Calculated properties

compound	space group	system	method	calculated Eg (direct) [eV]
PbGePBr	Pmn21	sheet, 2 layers	HSE06	1.489
GaAlN₂(100) surface	Pmn2₁, #31	t_film = 6.3 Å	HSE06@PBE	3.440